Calculated properties

Hf3 Ir2 Os4 Sc3 in P-3m1; r2SCAN meta-GGA; electrical resistivity due to phonon scattering at 300 K in the direction of highest conductivity, calculated with r²SCAN 2.45 μΩ-cm; resistivity anisotropy ρ_max/ρ_min (r2SCAN) 1.01; phonon-limited resistivity at 77 K from the Ziman formula (r2SCAN) 0.40 μΩ-cm; temperature coefficient of resistivity (TCR) due to electron-phonon scattering at 300 K, calculated with r2SCAN 0.363 % per K; τ_Drude(300 K) 85.3 fs; unscreened plasma frequency ω_p from the r²SCAN functional 4.83 eV